DFT results

the reaction SiCl3N(C(CH3)(NCH3))(CH3)* → Me-amd* + SiCl3* on Co/Si-terminated CoSi(100), Me-amd: N,N'-dimethylacetamidinate | harmonic transition-state theory on rev-vdW-DF2 (remark: this method missed its lab check on barriers; a lower, chelated state may have been missed; DFT didn't follow the whole path) | decadic logarithm of the forward rate coefficient in s⁻¹ at 200 °C 10.1 | decadic logarithm of the forward rate coefficient in s⁻¹ at 300 °C 10.4 | decadic logarithm of the forward rate coefficient in s⁻¹ at 400 °C 10.7
H-transfer step from adsorbed CH2CHCH2 to the Ru(0001) surface, CH2CHCH2* → CH2CCH2* + H* | harmonic transition-state theory on r2SCAN+rVV10//rev-vdW-DF2 (remark: the same calculation in rev-vdW-DF2 missed its lab check on barriers) | decadic logarithm of the forward rate coefficient in s⁻¹ at 200 °C 9.2 | decadic logarithm of the forward rate coefficient in s⁻¹ at 300 °C 9.9 | decadic logarithm of the forward rate coefficient in s⁻¹ at 400 °C 10.4 | log10 of the reverse rate constant in s⁻¹ at 300 °C, per site at unit coverages 8.1
the reaction SiFI2* → SiI2* + F* on Si-terminated hexagonal MoSi2(10-11) | harmonic transition-state theory on RPBE//rev-vdW-DF2 (remark: an adsorbate has partly split) | decadic logarithm of the forward rate coefficient in s⁻¹ at 200 °C 4.2 | decadic logarithm of the forward rate coefficient in s⁻¹ at 300 °C 5.6 | decadic logarithm of the forward rate coefficient in s⁻¹ at 400 °C 6.6
reaction Ni(tmeda)Cl2* → Ni(CH3N(CH2)CH2CH2N(CH3)CH3)Cl2* + H* on Ni/Si-terminated NiSi(111) precovered with 2.6 Si per nm², 1.54 nm² cell, tmeda: tetramethylethylenediamine | harmonic transition-state theory on rev-vdW-DF2 (remark: this method missed its lab check on clean surfaces' barriers; an adsorbed state may be short-lived; may be too fast, as any rise to the separated fragments isn't counted) | decadic logarithm of the forward rate coefficient in s⁻¹ at 200 °C -5.4 | decadic logarithm of the forward rate coefficient in s⁻¹ at 300 °C -2.0 | decadic logarithm of the forward rate coefficient in s⁻¹ at 400 °C 0.4
CH3C(CH3)N_ads → CH3C(CH2)N_ads + H_ads on silicon-terminated NiSi2(111) | harmonic transition-state theory on RPBE//rev-vdW-DF2 | decadic logarithm of the forward rate coefficient in s⁻¹ at 200 °C -2.0 | decadic logarithm of the forward rate coefficient in s⁻¹ at 300 °C 0.4 | decadic logarithm of the forward rate coefficient in s⁻¹ at 400 °C 2.1 | log10 of the reverse rate constant in s⁻¹ at 300 °C, per site at unit coverages 4.6
Ta(NH2)Cl(ads) → Ta(NH)Cl(ads) + H(ads) on ε-TaN(10-11) (N termination) | harmonic transition-state theory on RPBE//rev-vdW-DF2 | decadic logarithm of the forward rate coefficient in s⁻¹ at 200 °C 4.5 | decadic logarithm of the forward rate coefficient in s⁻¹ at 300 °C 6.0 | decadic logarithm of the forward rate coefficient in s⁻¹ at 400 °C 7.1 | log10 of the reverse rate constant in s⁻¹ at 300 °C, per site at unit coverages -3.4
loss of one H atom from adsorbed CH3O to the Co/Si-terminated CoSi2(110) surface, leaving HCHO* and H* | harmonic transition-state theory on optB88-vdW//rev-vdW-DF2 (remark: the same calculation in rev-vdW-DF2 missed its lab check on barriers; the barrier may be too low, as DFT didn't follow the whole path) | decadic logarithm of the forward rate coefficient in s⁻¹ at 200 °C -1.5 | decadic logarithm of the forward rate coefficient in s⁻¹ at 300 °C 0.8 | decadic logarithm of the forward rate coefficient in s⁻¹ at 400 °C 2.4 | log10 of the reverse rate constant in s⁻¹ at 300 °C, per site at unit coverages 3.4
CH2OH* → CH2* + OH* step on Si-terminated RhSi(011), MnP prototype, with b < a < c | harmonic transition-state theory on RPBE//rev-vdW-DF2 | decadic logarithm of the forward rate coefficient in s⁻¹ at 200 °C 5.1 | decadic logarithm of the forward rate coefficient in s⁻¹ at 300 °C 6.3 | decadic logarithm of the forward rate coefficient in s⁻¹ at 400 °C 7.2 | log10 of the reverse rate constant in s⁻¹ at 300 °C, per site at unit coverages -2.7
reaction H2* → 2 H* on Si-terminated HfSi(210) (axes b < c < a) | harmonic transition-state theory on r2SCAN+rVV10//rev-vdW-DF2 (remark: the same calculation in rev-vdW-DF2 missed its lab check on barriers) | decadic logarithm of the forward rate coefficient in s⁻¹ at 200 °C 7.2 | decadic logarithm of the forward rate coefficient in s⁻¹ at 300 °C 8.1 | decadic logarithm of the forward rate coefficient in s⁻¹ at 400 °C 8.7 | log10 of the reverse rate constant in s⁻¹ at 300 °C, per site at unit coverages 7.4 | base-10 logarithm of the reactive sticking coefficient at 300 °C -3.0
the reaction AlBr* + H* → Al* + HBr* on Mo(321) | harmonic transition-state theory on optB88-vdW//rev-vdW-DF2 (remark: the same calculation in rev-vdW-DF2 missed its lab check on barriers; only an estimate, as no saddle converged) | log10 of the forward rate constant in s⁻¹ at 200 °C, per site at unit coverages -11.6 | log10 of the forward rate constant in s⁻¹ at 300 °C, per site at unit coverages -7.2 | log10 of the forward rate constant in s⁻¹ at 400 °C, per site at unit coverages -4.1 | log10 of the reverse rate constant in s⁻¹ at 300 °C, per site at unit coverages 12.7
cleavage of chlorine from surface-bound Al(CH3)2Cl, with Al(CH3)2 and Cl both staying adsorbed, on θ-CuAl2(001) terminated by aluminum | harmonic transition-state theory on optB88-vdW//rev-vdW-DF2 (remark: the same calculation in rev-vdW-DF2 missed its lab check on barriers) | decadic logarithm of the forward rate coefficient in s⁻¹ at 200 °C 8.0 | decadic logarithm of the forward rate coefficient in s⁻¹ at 300 °C 8.8 | decadic logarithm of the forward rate coefficient in s⁻¹ at 400 °C 9.3 | log10 of the reverse rate constant in s⁻¹ at 300 °C, per site at unit coverages 12.4 | base-10 logarithm of the reactive sticking coefficient at 300 °C 0.0
H-transfer step from adsorbed CH3NCH to the Ir(111) surface, CH3NCH* → CH2NCH* + H* | harmonic transition-state theory on optB88-vdW//rev-vdW-DF2 (remark: the same calculation in rev-vdW-DF2 missed its lab check on barriers) | decadic logarithm of the forward rate coefficient in s⁻¹ at 200 °C 4.1 | decadic logarithm of the forward rate coefficient in s⁻¹ at 300 °C 5.5 | decadic logarithm of the forward rate coefficient in s⁻¹ at 400 °C 6.5 | log10 of the reverse rate constant in s⁻¹ at 300 °C, per site at unit coverages 7.1
CH3CH2CH_ads → CH3CH2C_ads + H_ads on silicon-terminated Mo3Si(110) | harmonic transition-state theory on rev-vdW-DF2 (remark: this method missed its lab check on barriers) | decadic logarithm of the forward rate coefficient in s⁻¹ at 200 °C 9.9 | decadic logarithm of the forward rate coefficient in s⁻¹ at 300 °C 10.4 | decadic logarithm of the forward rate coefficient in s⁻¹ at 400 °C 10.8 | log10 of the reverse rate constant in s⁻¹ at 300 °C, per site at unit coverages 11.5
loss of one H atom from adsorbed ScHI2 to the Al/Sc-terminated Al3Sc(111) surface, leaving ScI2* and H* | harmonic transition-state theory on r2SCAN+rVV10//rev-vdW-DF2 (remark: the same calculation in rev-vdW-DF2 missed its lab check on barriers) | decadic logarithm of the forward rate coefficient in s⁻¹ at 200 °C 11.3 | decadic logarithm of the forward rate coefficient in s⁻¹ at 300 °C 11.6 | decadic logarithm of the forward rate coefficient in s⁻¹ at 400 °C 11.8 | log10 of the reverse rate constant in s⁻¹ at 300 °C, per site at unit coverages 10.8
the reaction Rh(EtCp)* + O* → Rh* + cyclo[C(CH2CH3)(O)CHCHCHCH]* on Rh(211) | harmonic transition-state theory on r2SCAN+rVV10//rev-vdW-DF2 (remark: the same calculation in rev-vdW-DF2 missed its lab check on barriers; the saddle is only one stage's, and another may be higher; DFT didn't follow the whole path; the slab's lower magnetic state isn't used) | log10 of the forward rate constant in s⁻¹ at 200 °C, per site at unit coverages -10.6 | log10 of the forward rate constant in s⁻¹ at 300 °C, per site at unit coverages -6.6 | log10 of the forward rate constant in s⁻¹ at 400 °C, per site at unit coverages -3.8 | log10 of the reverse rate constant in s⁻¹ at 300 °C, per site at unit coverages 4.6
step Al(C2H5)* + H* ⟶ C2H6* + Al* on the mixed Al/Ni-terminated NiAl(110) slab | harmonic transition-state theory on RPBE//rev-vdW-DF2 | log10 of the forward rate constant in s⁻¹ at 200 °C, per site at unit coverages -6.3 | log10 of the forward rate constant in s⁻¹ at 300 °C, per site at unit coverages -3.0 | log10 of the forward rate constant in s⁻¹ at 400 °C, per site at unit coverages -0.6 | log10 of the reverse rate constant in s⁻¹ at 300 °C, per site at unit coverages 1.2